With PET-OMAD-S+D3(BJ) (machine-learned potential), we obtain for CsScS2 [P63/mmc] a bulk modulus of 56 GPa.
With SCAN+rVV10, we obtain for Cu3Au-type Pt₃In (+2.25% [111] uniaxial strain) a theoretical band gap of 0.00 eV. When unstrained Pt3In (Cu3Au type, Pm-3m) is measured, the band gap is 0 eV (a metal, no gap).
Calculations on Hf2ZrIr6Pt3 [C2/m] with DFT-r2SCAN yield a mean distance from Zr to its 12 nearest neighbours of 2.805 Å and a mean distance from Hf to its 12 nearest neighbours of 2.801 Å.
Calculations on cubic Na3Sb [Fm-3m] (+0.5% uniaxial strain along [001]) with vdW-DF3-opt1 yield an energy relative to the unstrained cell of 0.021 meV/atom and a uniaxial stress, positive in tension of 0.047 GPa.
With HSE06+D3(BJ), we obtain for NbSe₂IBr [P1̄, #2] a volume of 26.1 Å³/atom.
Calculations on SnGeSb₂S₅ [R3m, #160] with r²SCAN+rVV10 yield an elastic constant C44 of 15.04 GPa and a Poisson's ratio (Hill average) of 0.286.
Calculations on Co2Ni4AlGe5 [I4/mmm] with optB88-vdW yield a density of states within about 0.4 eV of the Fermi level of 0.552 states/eV per atom, a spin polarisation near the Fermi level of -15.55 % and a largest spin moment on one atom of 0.469 μB.
Calculations on MgCd₂Te₃ [P3m1, #156] with GAM yield a formation energy of -0.41 eV/atom.
With r²SCAN+rVV10, we obtain for PbB2S3F2 [P31m] a volume of 16.6 Å³/atom.
Calculations on BaMgZnGa₂ [I4̄m2, #119] (+1% [110] uniaxial strain) with MACE-MPA-0 (machine-learned potential) yield a volume of 24.6 Å³/atom.
Calculations on CaMgIn2 [Fm-3m] with TPSS yield a formation energy of -0.32 eV/atom.
Calculations on ordered AlP₀.₂As₀.₈ [Imm2, #44] with HISS+SOC yield a theoretical band gap of 2.27 eV.
Calculations on Sr₃La₂O₆ [I4/mmm, #139] with rVV10 yield a theoretical band gap of 1.56 eV.
With DFT-HSE06, we obtain for Mg₃Zn₂CdCl₆ [C2/m, #12] a volume of 29.8 Å³/atom.
Calculations on BaBTe₃ [P1, #1] with r²SCAN0 yield a theoretical band gap of 2.07 eV.
Calculations on KRbH2F4 [I422] with PET-MAD-S 1.6 (machine-learned potential) yield a formation energy of -2.43 eV/atom.